DFT results

PBE0-D3(BJ)//ωB97X-D3(BJ) run on gas-phase ion-pair formation e⁻ + Si(OMe)3(OEt) → Si(OMe)3⁺ + OEt⁻ + e⁻ (remark: not checked against measurements) finished: minimum energy thermochemically required for the reaction at 0 K = 9.71 eV
ωB97M-V//ωB97X-D3(BJ) run on gas-phase DI channel e⁻ + SiH2=NH → 2e⁻ + SiH2N + H⁺, parent molecule: silanimine (remark: not checked against measurements) finished: minimum energy thermochemically required for the reaction at 0 K = 18.08 eV
ωB97M-V//ωB97X-D3(BJ) run on the gas-phase ion-pair formation e⁻ + GeMe3Et → GeMe3⁺ + C2H5⁻ + e⁻ (remark: not checked against measurements) finished: minimum energy thermochemically required for the reaction at 0 K = 9.75 eV
B2GP-PLYP-D3(BJ)//ωB97X-D3(BJ) run on I⁻ + GaF2⁺ ion-pair channel of gas-phase GaF2I under electron impact (remark: not checked against measurements) finished: minimum energy thermochemically required for the reaction at 0 K = 9.28 eV
PBE0-D3(BJ)//ωB97X-D3(BJ) run on the gas-phase dissociative electron attachment e⁻ + AsI3 → AsI2 + I⁻ (remark: not checked against measurements) finished: minimum energy thermochemically required for the reaction at 0 K = -1.05 eV
B2GP-PLYP-D3(BJ)//ωB97X-D3(BJ) run on ionizing electron–Ru(CO)4(OH2) collision producing Ru(CO)3(OH2) + CO⁺ + 2e in the gas phase (remark: not checked against measurements) finished: minimum energy thermochemically required for the reaction at 0 K = 15.07 eV
r²SCAN-D4//ωB97X-D3(BJ) run on gas-phase dissociative electron attachment e⁻ + WCl5(OEt) → WCl5 + OEt⁻ (remark: not checked against measurements) finished: minimum energy thermochemically required for the reaction at 0 K = 1.46 eV
PBE0-D3(BJ)//ωB97X-D3(BJ) run on TaCl2⁻ formation by electron attachment to gas-phase TaCl3 with loss of a neutral chlorine atom (remark: not checked against measurements; a ground state's spin is unsure) finished: minimum energy thermochemically required for the reaction at 0 K = 3.41 eV
B2GP-PLYP-D3(BJ)//ωB97X-D3(BJ) run on electron-attachment-induced cleavage of vapor-phase NH2OH into neutral HONH and the atomic hydrogen anion, parent molecule: hydroxylamine (remark: not checked against measurements) finished: minimum energy thermochemically required for the reaction at 0 K = 2.97 eV
PBE0-D3(BJ)//ωB97X-D3(BJ) run on dissociative electron ionisation of an isolated SiHF molecule giving neutral SiH, F⁺ and 2 outgoing electrons (remark: not checked against measurements) finished: minimum energy thermochemically required for the reaction at 0 K = 23.38 eV
r²SCAN-D4//ωB97X-D3(BJ) run on the gas-phase dissociative ionization e⁻ + InHMe → InMe⁺ + H + 2 e⁻ (remark: not checked against measurements) finished: minimum energy thermochemically required for the reaction at 0 K = 8.77 eV
CCSD(T)//ωB97X-D3(BJ) run on electron-attachment-induced cleavage of vapor-phase SnO(OH)2 into neutral Sn(OH)2 and the atomic oxygen anion (remark: not checked against measurements) finished: minimum energy thermochemically required for the reaction at 0 K = 1.10 eV
CCSD(T)//ωB97X-D3(BJ) run on electron-attachment-induced cleavage of vapor-phase ReBr2 into neutral ReBr and the atomic bromine anion (remark: not checked against measurements; a ground state's spin is unsure) finished: minimum energy thermochemically required for the reaction at 0 K = 0.70 eV
r²SCAN-D4//ωB97X-D3(BJ) run on gas-phase dissociative ionization e⁻ + Ga(NEt2) → Ga⁺ + NEt2 + 2 e⁻ (remark: not checked against measurements) finished: minimum energy thermochemically required for the reaction at 0 K = 9.13 eV
B2GP-PLYP-D3(BJ)//ωB97X-D3(BJ) run on the gas-phase dissociative electron attachment e⁻ + BH3 → BH2⁻ + H (remark: not checked against measurements; a ground state's spin is unsure) finished: minimum energy thermochemically required for the reaction at 0 K = 4.26 eV
r²SCAN-D4//ωB97X-D3(BJ) run on gas-phase dissociative electron attachment e⁻ + MoO2EtCl → Mo(O)EtCl⁻ (rearranged) + O (remark: not checked against measurements) finished: minimum energy thermochemically required for the reaction at 0 K = 4.31 eV